ScIn2AlN4 (P3m1, trigonal), neutral scandium antisite on the indium site (ScIn) (site 1 of 2), 32-atom supercell, elemental reference states | SevenNet-0 (machine-learned potential) | formation energy: -3.50 eV
NaNdSe2 (R-3m) | sX-LDA | calculated band gap: 2.43 eV
MgRh2Si (Cmcm, orthorhombic), neutral vacant silicon site (VSi), 24 atoms/cell | r2SCAN | mean outward shift of the defect site's first shell of neighbours: -0.018 Å | largest shift of a host atom: 0.123 Å
LaAu9Zn3 (P-1, triclinic), neutral lanthanum antisite on the gold site (LaAu) (12-fold site), 26 atoms/cell | HSE06 | density of states within about 0.4 eV of the Fermi level: 0.305 states/eV per atom
ScHfIr2 (I4/mmm) | PBEsol | bulk modulus: 203 GPa
Ag2ZnSnS4 (I-42m), Cr substituting for Ag, 10% Cr | PBEsol (remark: doubtful: the moment doesn't fit the electron count, so bands are partly filled on this k-mesh) | calculated gap between filled and empty levels: 0.000 eV
CdVO3 (Pnma), (100) surface, 21.4 Å film | r2SCAN | calculated band gap: 0.50 eV
CuCd6InO8 (P-42m, tetragonal), neutral vacant oxygen site (VO) (next to 3 Cd and 1 In), 32 atoms/cell | BLYP | density of states within about 0.4 eV of the Fermi level: 0.408 states/eV per atom | spin polarisation near the Fermi level: -7.66 % | net spin moment of the cell: 0.160 μB | largest spin moment on one atom: 0.109 μB
Sr3LaFe4O12 (Im-3m), neutral La-on-Sr antisite, 40-atom cell | BEEF-vdW (remark: doubtful) | spin polarisation near the Fermi level: -53.38 %
La3Cu4Al4 (I-42m), Au substituting for Cu, 1 in 12 | r2SCAN | substitution energy: -1.12 eV
CuAgHPS4 (P1, triclinic) | PBEsol | bulk modulus: 38 GPa
In4GaPSb4 (Cm, monoclinic), neutral antimony antisite on the indium site (SbIn) (site 1 of 4), 30 atoms/cell | r2SCAN | mean outward shift of the defect site's first shell of neighbours: 0.095 Å | largest shift of a host atom: 0.257 Å
Sr3SeTe2 (Immm) | optB88-vdW (remark: doubtful) | electron effective mass: 0.34 electron masses
W2Rh3Zn (P4/mmm), (110) surface, 5.9 Å film | PBEsol | work function: 4.79 eV
Ca2ScO3 (Immm, orthorhombic) | MACE-MPA-0 (machine-learned potential) | shear modulus (Hill average): 67.29 GPa | Young's modulus (Hill average): 165.9 GPa | Poisson's ratio (Hill average): 0.233 | longitudinal speed of sound in a polycrystal: 7.380 km/s | transverse speed of sound in a polycrystal: 4.354 km/s | elastic Debye temperature: 603.3 K
CdZn3Te4 (R3m, rhombohedral), neutral copper interstitial (Cu(i)), 32-atom supercell, elemental reference states | r2SCAN | formation energy: 2.21 eV
YbPb (P4/mmm), neutral Yb vacancy, 32-atom cell, Pb-rich | PBEsol | formation energy: 0.40 eV
ScZn2SbO6 (R3, rhombohedral), neutral vacant zinc site (VZn) (site 2 of 2), 40 atoms/cell | RS-DDH (remark: doubtful: the k-mesh, or the interpolation on it, may be too coarse) | calculated gap between filled and empty levels: 0.719 eV
YScCSe (P63mc), (11-20) surface, 3.6 Å film | r2SCAN | electron affinity: 2.30 eV
Sr2Sc2O5 (C2/m, monoclinic), (010)-oriented surface, 6.2 Å thick | PBEsol | calculated smallest direct gap: 2.901 eV
Pt4S5Te3 (Pm, monoclinic), neutral sulfur self-interstitial (S(i)), 24 atoms/cell | r²SCAN+rVV10 | density of states within about 0.4 eV of the Fermi level: 0.200 states/eV per atom
VCoNi2Si5 (Imm2, orthorhombic) | SevenNet-l3i5 (machine-learned potential) | volume: 13.2 Å³ per atom
InSbSe2 (R-3m), (10-10) surface, 12.0 Å film | r2SCAN | calculated band gap: 0.42 eV
ScTaO4 (Cmmm, orthorhombic) | r2SCAN | hole mass (harmonic mean over directions): 2.081 m_e
Ti3Mo13 (Amm2), V substituting for Mo (site 6 of 7), 1 in 26 | vdW-DF3-opt2 (remark: doubtful: it includes the strain energy of another functional's geometry) | substitution energy: -0.01 eV
BaAgZn2 (R-3m, rhombohedral) | r²SCAN+SOC | formation energy: -0.21 eV per atom
In4AlP2Sb3 (C2, monoclinic) | r2SCAN | calculated smallest direct gap: 0.655 eV
Sc2CrIr5B2 (P4/mbm, tetragonal), substitutional gallium on the boron site (GaB), 1 of 8 replaced | r²SCAN+rVV10 | substitution energy: 1.70 eV
La6Co2Pd, (11-20)-oriented slab, thickness ≈ 14 Å, indexed as {10-10} in the underlying hexagonal cell | HSEsol | density of states within about 0.2 eV of the Fermi level: 0.883 states/eV per atom
Fe3Pd4Co (I4/mmm, tetragonal) | r2SCAN | magnetic moment: 1.58 μB per atom
Ca2AuGa (Amm2, orthorhombic) | HSE06 | calculated band gap: 0.00 eV
Ir4Ni (I4/m, tetragonal), (100)-oriented surface, 8.9 Å thick | vdW-DF3-opt2 | density of states within about 0.2 eV of the Fermi level: 1.312 states/eV per atom